Simulation summary

tetragonal Ag2HgI4 (001) surface, terminated by a half layer of Ag, with 2 I beneath, from the bulk band edges by r2SCAN+rVV10 → ionization potential (IP) 6.20 eV
LiBrO4·H2O (10-1) surface (C2/c), O-terminated, with BrO2H beneath by r2SCAN meta-GGA → outward relaxation of surface O atoms relative to the slab center -0.14 Å